Simulation summary

| formula | space group | functional | elastic Debye temperature [K] |
|---|---|---|---|
| Mg3CdZn4O8 | P3m1 | MACE-MPA-0+D3(BJ) (machine-learned potential) | 397.1 |